Computed values

Calculations on a ZrSSe (Se-Zr-S from the bottom) on SnS2 bilayer midway between AbC AcB and AbC BaC stacking (atomic planes listed from the bottom, A/B/C for anions, layers strained to share one in-plane unit cell) with HSE06-D3(BJ) on r2SCAN+rVV10 geometries (remark: not checked against measurements; sensitive to the layer spacing, which this method didn't relax) yield an energy relative to AbC AcB stacking of 15.75 meV per unit cell.
Calculations on the reaction Ti(CH3)Cl3* → TiCl3* + CH3* on Al-terminated Al3Ti(110) precovered with 7.1 CH3 per nm² (1.4 nm² cell) with optB88-vdW//rev-vdW-DF2 (remark: the same calculation in rev-vdW-DF2 missed its lab check on clean surfaces' barriers; an adsorbed state may be short-lived; the layer has a lower arrangement that the search missed; the saddle has no imaginary mode on a rigid slab; the program warned about an electronic state; the search may have missed a lower arrangement of the layer; the layer is metastable; a lower path may have been missed) yield an activation barrier from the adsorbed reactant of 1.38 eV.
With rev-vdW-DF2, we obtain for the band of the antisymmetric C-H stretch of CH3 bonded to C (4 modes per cell) at the reacting site after the step ZnEt* → Zn* + Et* (earlier: ZnEt2 dissociates at its bond to Et) on bare ruthenium (0001) substrate (lateral cell size 1.0 nm²) (remark: the product may have lower forms) a mean length of the stretching bonds of 1.102 Å.
Calculations on an O atom (bonded to 1 Ga and 3 Zn at 1.82 to 2.12 Å) in amorphous GaZnO_x (Ga/Zn = 1/5) (quenched sample no. 5, free of defects) with HSE06 on r2SCAN geometries (remark: such values missed their lab check; a learned potential made the glass) yield a quadrupole coupling C_Q of ¹⁷O of -3.83 MHz.
With RPBE//r2SCAN+rVV10, we obtain for the reaction W(CO)5* → W(CO)4* + CO* (further dissociation; following W(CO)6 → W(CO)5* + CO*; the grafted W is bonded to four Cu of the surface) on clean copper (111) surface (0.88 nm² slab cell) (remark: not checked against measurements) a reaction energy of 0.57 eV.
With DFT-PBEsol, we obtain for C-doped monoclinic ZrO2 (P21/c) with C on 3.12% of anion sites and charge-compensating vacancies on 3.12% of O sites (fully relaxed Zr32C2O60 supercell) (remark: not checked against measurements) a shortest edge of the pseudocubic cell of 5.152 Å, a middle edge of the pseudocubic cell of 5.205 Å and a longest edge of the pseudocubic cell of 5.324 Å.
With HSE06 ΔSCF on r2SCAN+rVV10 geometries, we obtain for a Cl atom (bonded to Zr of the surface) of reacted SiMe3Cl (split into C3H9Si (on O) and Cl (on Zr)) on fluorinated m-ZrO2(001) with 7.5 bridging F/nm² (adsorbed at a surface density of 0.93 × 10¹⁴ per cm²) (remark: not checked against measurements; other products may be lower) a core-level Cl 2p3/2 binding-energy shift (relative to Cl bonded to Si in gaseous SiMe3Cl) of -1.83 eV.
With a mean-field microkinetic model on r2SCAN+rVV10//rev-vdW-DF2 (worse than guessing on published processes), we obtain for IrSi thermal ALD (IrH(PF3)4 → SiH2I2 pulse sequence) on IrSi(011) (Si-terminated, b < a < c) (doses: 10 Pa for 2 s then 100 Pa for 10 s, with 5 s purges) (remark: this model missed its lab check; growth from the precursor alone may be false; some by-products' volatility is assumed; saturation is unsure, as dense layers rebuild the surface; no growth of IrSi, with solid SiP favoured; that may be false, as this functional puts deposition too far uphill; not yet steady) a net Ir growth per cycle (400 °C) of 0.014 atoms/nm² and a net Si growth per cycle (400 °C) of 0.023 atoms/nm².